First-principles data

Task: estimate the HSE06 result for the AlGaNP (11-20) surface (P3m1) (film thickness 3.5 Å).
Answer: electron affinity 2.86 eV